First-principles data

r²SCAN on HSE06 geometries predicts that a B_{Si}-B_{Si} pair in beta-silicon nitride (charge -1, spin 1/2, about Cs symmetry, nucleus: N with 1 B at 1.59 Å and 2 Si at 1.73 Å, 2.65 Å from the atom with the most spin, mean of 2 alike) has a quadrupolar coupling constant CQ for nitrogen-14 of -2.57 MHz and an atomic spin population (Voronoi partitioning) of 0.020 electrons.
r²SCAN on HSE06 geometries predicts that the C_{i} defect in wurtzite aluminum nitride (P6_3mc, No. 186) (charge +1, spin 1/2, about Cs symmetry, nucleus: N with 4 Al at 1.86 to 1.91 Å, 3.73 Å from the atom with the most spin, mean of 2 alike) (remark: the sign means little, as η is near 1) has a quadrupolar coupling constant CQ for nitrogen-14 of 0.36 MHz.
r²SCAN on HSE06 geometries predicts that the H_{i} defect in sinoite (disilicon dinitride oxide) (charge 0, spin 1/2, about Cs symmetry, nucleus: N with 3 Si at 1.72 to 1.73 Å, 2.92 Å from the atom with the most spin, mean of 2 alike) (remark: this charge is never the stable one) has a quadrupolar coupling constant CQ for nitrogen-14 of -2.15 MHz and an atomic spin population (Voronoi partitioning) of 0.006 electrons.
r²SCAN on HSE06 geometries predicts that the V_{B} defect in c-boron nitride (charge -1, spin 1, about Cs symmetry, nucleus: N with 4 B at 1.56 to 1.59 Å, 2.45 Å from the atom with the most spin, mean of 4 alike) has a quadrupolar coupling constant CQ for nitrogen-14 of 0.14 MHz and an atomic spin population (Voronoi partitioning) of 0.041 electrons.